DFT results

Calculations on the reaction GaH2(OH)(g) + e⁻ → GaH2(g) + OH⁻(g) with PBE0-D3(BJ)//ωB97X-D3(BJ) (remark: not checked against measurements) yield a thermochemical threshold energy at 0 K of 2.86 eV. Calculations on the gas-phase dissociative ionization e⁻ + W(CO)5(NH3) → W(CO)5 + NH3⁺ + 2 e⁻ with r2SCAN-D4//ωB97X-D3(BJ) (remark: not checked against measurements) yield a thermochemical threshold energy at 0 K of 11.38 eV. Calculations on the gas-phase dissociative electron attachment e⁻ + Sn(O2CH)2 → Sn(O2CH)⁻ (rearranged) + O2CH with ωB97M-V//ωB97X-D3(BJ) (remark: not checked against measurements) yield a thermochemical threshold energy at 0 K of 3.38 eV. With ωB97M-V//ωB97X-D3(BJ), we obtain for the gas-phase dissociative ionization e⁻ + TeF6 → TeF5⁺ + F + 2 e⁻ (remark: not checked against measurements) a thermochemical threshold energy at 0 K of 14.92 eV. With ωB97M-V//ωB97X-D3(BJ), we obtain for F⁻ production by DEA to gas-phase AlFBr with AlBr as the neutral fragment (remark: not checked against measurements) a thermochemical threshold energy at 0 K of 1.12 eV. Calculations on the gas-phase dissociative electron attachment e⁻ + CuFCl → CuCl + F⁻ with ωB97M-V//ωB97X-D3(BJ) (remark: not checked against measurements) yield a thermochemical threshold energy at 0 K of -0.03 eV. Calculations on the gas-phase ion-pair formation e⁻ + PH(tBu) → P(tBu)⁺ (rearranged) + H⁻ + e⁻ with B2GP-PLYP-D3(BJ)//ωB97X-D3(BJ) (remark: not checked against measurements) yield a thermochemical threshold energy at 0 K of 9.82 eV. With r2SCAN-D4//ωB97X-D3(BJ), we obtain for dissociative ionization of gaseous SnFCl3 into SnCl3 + F⁺ + 2 e⁻ by electron impact (remark: not checked against measurements) a thermochemical threshold energy at 0 K of 22.05 eV. Calculations on the reaction Co(CO)2(NO)(g) + e⁻ → Co(CO)2(g) + NO⁻(g) with B2GP-PLYP-D3(BJ)//ωB97X-D3(BJ) (remark: not checked against measurements; the double hybrid and the other functionals disagree; spin-contaminated) yield a thermochemical threshold energy at 0 K of 0.46 eV. With B2GP-PLYP-D3(BJ)//ωB97X-D3(BJ), we obtain for the gas-phase ion-pair formation e⁻ + PMe2(OtBu) → PMe(OtBu)⁺ + CH3⁻ + e⁻ (remark: not checked against measurements) a thermochemical threshold energy at 0 K of 9.72 eV. With CCSD(T)//ωB97X-D3(BJ), we obtain for the gas-phase ion-pair formation e⁻ + VMe4 → VMe3⁺ (rearranged) + CH3⁻ + e⁻ (remark: not checked against measurements; some of this molecule's thresholds have a large triples correction) a thermochemical threshold energy at 0 K of 8.99 eV. Calculations on the gas-phase dissociative electron attachment e⁻ + Ti(OtBu)3 → Ti(OtBu)2⁻ + OtBu with PBE0-D3(BJ)//ωB97X-D3(BJ) (remark: not checked against measurements) yield a thermochemical threshold energy at 0 K of 4.18 eV. With r2SCAN-D4//ωB97X-D3(BJ), we obtain for the gas-phase dissociative ionization e⁻ + AlMe2(NCO) → AlMe(NCO)⁺ + CH3 + 2 e⁻ (remark: not checked against measurements) a thermochemical threshold energy at 0 K of 10.25 eV. Calculations on the gas-phase ion-pair formation e⁻ + RhMeCl2 → RhMeCl⁺ + Cl⁻ + e⁻ with CCSD(T)//ωB97X-D3(BJ) (remark: not checked against measurements; a ground state's spin is unsure) yield a thermochemical threshold energy at 0 K of 8.21 eV. With PBE0-D3(BJ)//ωB97X-D3(BJ), we obtain for the gas-phase dissociative ionization e⁻ + Zr(MeCp) → Zr⁺ + MeCp + 2 e⁻ (remark: not checked against measurements; a ground state's spin is unsure; an atom's spin-orbit lowering may be too small) a thermochemical threshold energy at 0 K of 10.67 eV. Calculations on the electron-impact fragmentation of SiH3 gas into the cation SiH2⁺ and the atomic anion H⁻ with ωB97M-V//ωB97X-D3(BJ) (remark: not checked against measurements) yield a thermochemical threshold energy at 0 K of 11.10 eV. With ωB97M-V//ωB97X-D3(BJ), we obtain for the gas-phase dissociative ionization e⁻ + RhH(PF3)3 → Rh(PF3)3 + H⁺ + 2 e⁻ (remark: not checked against measurements) a thermochemical threshold energy at 0 K of 16.62 eV. Calculations on the gas-phase dissociative ionization e⁻ + InH2(NEt2) → InH2 + NEt2⁺ (rearranged) + 2 e⁻ with CCSD(T)//ωB97X-D3(BJ) (remark: not checked against measurements) yield a thermochemical threshold energy at 0 K of 7.91 eV. With B2GP-PLYP-D3(BJ)//ωB97X-D3(BJ), we obtain for the gas-phase ion-pair formation e⁻ + MgH(NMe2) → MgH⁺ + NMe2⁻ + e⁻ (remark: not checked against measurements) a thermochemical threshold energy at 0 K of 9.44 eV. With CCSD(T)//ωB97X-D3(BJ), we obtain for the gas-phase dissociative ionization e⁻ + InH2 → InH + H⁺ + 2 e⁻ (remark: not checked against measurements) a thermochemical threshold energy at 0 K of 14.96 eV. With r2SCAN-D4//ωB97X-D3(BJ), we obtain for the electron-impact fragmentation of TaHCl2 gas into the cation TaCl2⁺ and the atomic anion H⁻ (remark: not checked against measurements) a thermochemical threshold energy at 0 K of 10.06 eV. Calculations on electron-impact ion-pair formation from gas-phase GeH2(NH2)2 yielding GeH2(NH2)⁺ and NH2⁻ with ωB97M-V//ωB97X-D3(BJ) (remark: not checked against measurements) yield a thermochemical threshold energy at 0 K of 9.71 eV. Calculations on the electron-impact fragmentation of VOCl gas into the cation VO⁺ and the atomic anion Cl⁻ with r2SCAN-D4//ωB97X-D3(BJ) (remark: not checked against measurements) yield a thermochemical threshold energy at 0 K of 8.30 eV. Calculations on dissociative electron capture by gaseous La(OH)3 to form the La(OH)2⁻ anion and neutral OH with B2GP-PLYP-D3(BJ)//ωB97X-D3(BJ) (remark: not checked against measurements) yield a thermochemical threshold energy at 0 K of 4.57 eV. With CCSD(T)//ωB97X-D3(BJ), we obtain for the gas-phase dissociative electron attachment e⁻ + NiOI → NiI⁻ + O (remark: not checked against measurements; a ground state's spin is unsure) a thermochemical threshold energy at 0 K of 1.91 eV. Calculations on the gas-phase electron–HfH2Cl2 collision process yielding the HfHCl2⁺ fragment ion, a neutral H atom and 2 free electrons with B2GP-PLYP-D3(BJ)//ωB97X-D3(BJ) (remark: not checked against measurements) yield a thermochemical threshold energy at 0 K of 10.79 eV. Calculations on dissociative electron capture by gaseous Co(SiCl3)(CO)4 to form the Co(SiCl3)(CO)3⁻ anion and neutral CO with B2GP-PLYP-D3(BJ)//ωB97X-D3(BJ) (remark: not checked against measurements; the double hybrid and the other functionals disagree; spin-contaminated) yield a thermochemical threshold energy at 0 K of 0.32 eV. Calculations on the gas-phase dissociative electron attachment e⁻ + ZrEtCl3 → ZrCl3 + C2H5⁻ with CCSD(T)//ωB97X-D3(BJ) (remark: not checked against measurements) yield a thermochemical threshold energy at 0 K of 3.07 eV. With r2SCAN-D4//ωB97X-D3(BJ), we obtain for the gas-phase ion-pair formation e⁻ + Mg(NH2)(NEtMe) → Mg(NH2)⁻ + NEtMe⁺ (rearranged) + e⁻ (remark: not checked against measurements) a thermochemical threshold energy at 0 K of 7.14 eV. Calculations on the gas-phase dissociative electron attachment e⁻ + InH2(iPr) → InH2⁻ + iPr with ωB97M-V//ωB97X-D3(BJ) (remark: not checked against measurements) yield a thermochemical threshold energy at 0 K of 0.94 eV. With PBE0-D3(BJ)//ωB97X-D3(BJ), we obtain for dissociative ionization of gaseous Ti(O)H into TiO + H⁺ + 2 e⁻ by electron impact (remark: not checked against measurements) a thermochemical threshold energy at 0 K of 16.02 eV. Calculations on the gas-phase dissociative ionization e⁻ + MoCp2(NH2) → MoCp2⁺ + NH2 + 2 e⁻ with B2GP-PLYP-D3(BJ)//ωB97X-D3(BJ) (remark: not checked against measurements) yield a thermochemical threshold energy at 0 K of 8.36 eV.